DFT results

1. CsTaP2O8 (C2/m), N substituting for O (site 2 of 3), 1 in 24: PBEsol (remark: doubtful) theoretical widest band gap in the vicinity of the Fermi level 1.626 eV
2. Ru6WTi5, (001) film, parent-cubic {110} orientation, with a thickness of about 13 Å: PBEsol lattice parameter a 4.313 Å, lattice parameter b 6.108 Å, average nearest-neighbour interatomic distance 2.590 Å, height difference Δz between the highest and lowest atoms 11.00 Å
3. Zr4C2NO (R-3m, No. 166): r2SCAN+D3(BJ) density of states N(E) averaged over approximately EF ± 0.4 eV 0.284 states/eV per atom
4. infinite-layer CuCaO2, Bi_Ca defect, substituted fraction x = 1/8: SOGGA density of states N(E) averaged over approximately EF ± 0.4 eV 0.165 states/eV per atom
5. TaSi2C3 (Cmc21, No. 36), (110) face, 4.9 Å thick film: r2SCAN+SOC density of states N(E) averaged over approximately EF ± 0.2 eV 0.318 states/eV per atom
6. PuRu (Pm-3m), (110) surface, 9.4 Å film: mBEEF (remark: doubtful: it includes the strain energy of another functional's geometry) surface energy σ 1.05 J/m2
7. Au2Cs3Br (P4/mmm, No. 123): r2SCAN (remark: doubtful) electron effective mass 0.42 m0
8. PdCoTi4 (P4/mmm, No. 123), (110) face, 8.5 Å thick film: r2SCAN WF 3.95 eV
9. FePtNi2 (P4/mmm), Al substituting for Ni, 1 in 16: PBEsol energy of substitution -1.18 eV
10. InPtF6 (P-1, No. 2), V_F^{×} defect (site 1 of 3), 32-atom supercell, referenced to the pure elements: r2SCAN formation enthalpy 2.65 eV
11. MnTeMoO6, neutral Mn vacancy in a sheet, 36-atom cell: HISS (remark: doubtful) E_vac − E_CBM 5.44 eV
12. HgZnSn2Sb4 (I-4), Al substituting for Sn (site 2 of 2), 1 in 8: r2SCAN energy of substitution -0.22 eV